First-principles data

We ran DFT (PBE) on a two-dimensional (2D) nanosheet of NbO2 (uniaxial Δa/a0 = -1.6%, with a the shortest lattice vector) (remark: doubtful: the cells may differ in a second way, such as a distortion that only some of them made, so their differences needn't come from the stated change) and found that its work function is 6.98 eV.
We ran DFT-LDA on a two-dimensional (2D) nanosheet of WNI (cell parameters taken from WNBr) (remark: doubtful) and found that its work function is 5.22 eV.